Computed values

Formula & Space group & Case & Method & Remark & Defect formation enthalpy ΔHf [eV] \\
\hline
In3TiZr3Se8 & R-3m & neutral Ne interstitial, 30-atom cell, from the pure elements & DFT-PBEsol & - & 0.13 \\
Ga3In3P2As4 & P1 & neutral As vacancy (site 3 of 4), 24-atom cell, from the pure elements & DFT-PBEsol & - & 1.93 \\
Ru3GdB2 & P6/mmm & neutral Gd vacancy, 36-atom cell, from the pure elements & DFT-PBEsol & - & 4.35 \\
VMoTe4 & P-3m1 & neutral Te vacancy (site 4 of 4), 36-atom cell, from the pure elements & DFT (r2SCAN) & doubtful: it includes the strain energy of another functional's geometry & 1.79 \\
Yb4As3 & I-43d & neutral Xe interstitial, 28-atom cell, As-rich & DFT-PBEsol & - & 6.49 \\
WNiLaNaO6 & P2_1/m & neutral O vacancy (site 2 of 4), 40-atom cell, from the pure elements & BEEF-vdW & doubtful: it includes the strain energy of another functional's geometry & 4.07 \\
FeYSi & P4/nmm & neutral Y vacancy, 24-atom cell, from the pure elements & DFT (r2SCAN) & - & 3.39 \\
Cu3Ni2Y2 & C2/m & neutral Cu antisite on the Y site, 28-atom cell, from the pure elements & DFT-PBEsol & - & 1.90 \\
CaH2O2 & P-3m1 & neutral Ca interstitial, 45-atom cell, from the pure elements & DFT (r2SCAN) & doubtful: it includes the strain energy of another functional's geometry & 2.34 \\
ZrCu4Zn & F-43m & neutral Cu vacancy, 24-atom cell, from the pure elements & r2SCAN-L & doubtful: it includes the strain energy of another functional's geometry & 1.01 \\
Cu2FeSc8 & C2/m & neutral Sc self-interstitial, 33-atom cell, from the pure elements & DFT (LDA) & doubtful: it includes the strain energy of another functional's geometry & 1.04 \\
Al3Ag4Co & R3m & neutral Co vacancy, 32-atom cell, from the pure elements & DFT (r2SCAN) & doubtful: it includes the strain energy of another functional's geometry & 1.28 \\
Pb5CdSe3Te3 & P1 & neutral Cd-on-Te antisite (next to 6 Pb), 24-atom cell, from the pure elements & DFT-PBEsol & - & 2.05 \\
In6Pd6Sr & C2/m & neutral Pd self-interstitial, 26-atom cell, from the pure elements & hybrid DFT (HSE06) & doubtful: it includes the strain energy of another functional's geometry & 0.34 \\
WTaSe4 & Pmma & neutral Se vacancy (next to 2 Ta and 1 W), 24-atom cell, from the pure elements & rVV10 & - & 2.58 \\
Ni2LaGeN & C2/c & neutral N vacancy, 30-atom cell, from the pure elements & GAM & doubtful: it includes the strain energy of another functional's geometry & 0.30 \\
AuCo2S4 & I4_1/amd & neutral S vacancy, 28-atom cell, from the pure elements & DFT (r2SCAN) & - & 2.00 \\
Ni2VSi3 & P-4m2 & neutral C interstitial, 24-atom cell, from the pure elements & PET-OMat-S (machine-learned potential) & - & 1.79 \\
In4TlI5 & C2/m & neutral In vacancy (site 2 of 2), 30-atom cell, from the pure elements & DFT (r2SCAN) & doubtful: it includes the strain energy of another functional's geometry & 0.46 \\
Pd3PtLa4 & Pmm2 & neutral Pd antisite on the Pt site, 32-atom cell, from the pure elements & PET-OMAD-S (machine-learned potential) & doubtful: it relaxed to a cell whose proportions differ from the given one's by over 8% & 0.65 \\
AlFeNaH6 & P312 & neutral F interstitial, 72-atom cell, from the pure elements & WC & doubtful: it includes the strain energy of another functional's geometry & -3.35 \\
Th3Pt4 & R-3 & neutral Pt vacancy (site 3 of 3), 28-atom cell, Th-rich & MS-PBEl & doubtful: it includes the strain energy of another functional's geometry & 0.39 \\
NiLa2Ba2Te2O12 & R-3 & neutral La antisite on the Te site, 38-atom cell, from the pure elements & r2SCAN+rVV10 & doubtful: it includes the strain energy of another functional's geometry & 0.18 \\
Ta2Nb4C3 & Cm & neutral Nb vacancy (site 3 of 4), 27-atom cell, from the pure elements & DFT-PBEsol & - & 5.14 \\